LDA predicts that Ge substituting for Ga (site 1 of 4) in Ga4Te2SeS (P3m1) (1 in 16) (remark: doubtful: the moment doesn't fit the electron count, so bands are partly filled on this k-mesh) has a M_tot per cell of 0.559 μ_B and a maximum atom-resolved spin moment of 0.147 μ_B. GGA-PBE predicts that a neutral N interstitial in Al3GaN4 (Pm-3m) (32-atom cell) has a M_tot per cell of 1 μ_B and a maximum atom-resolved spin moment of 0.119 μ_B.